{"formula": "Ta3W2Mo", "sg": "P2/m", "xc": "vdW-DF3-opt2", "electronic density of states near the Fermi level (within about 0.2 eV) [states/eV per atom]": 0.712}
{"formula": "FePt3Ga", "sg": "C2/c", "xc": "DFT (r2SCAN)", "electronic density of states near the Fermi level (within about 0.2 eV) [states/eV per atom]": 0.410, "near-E_F spin polarization [%]": -24.81, "largest local magnetic moment (spin contribution) [μB]": 3.410}